DFT results

Formula  Case  Method  Remark  Removal energy (at the easiest site found, with any ligands taken from the surface) [eV]
(2×1) Ge(100) with H on every dimer atom, one each, plus 4.7 adsorbed HCl per nm²  removal of one surface atom as GeCl4(g), 1.28 nm² cell  rev-vdW-DF2//r2SCAN+rVV10  not checked against measurements; a rebuilt layer, which a real surface needn't reach; an upper bound  2.60